Calculated properties

With PBEsol + a wind-force scattering model, we obtain for the hop of a single Cr impurity into an adjacent Ir vacancy in Ir in #225 (2.72 Å jump with fractional vector 0, 0.5, 0.5) (remark: the same calculation in r2SCAN missed its lab check; the calculated sign isn't robust; its sign is often wrong in transition metals) an electron-wind coefficient K = Z*<sub>wind</sub> ρ for current along the jump (negative for a push along the electron flow) of 32 uOhm cm.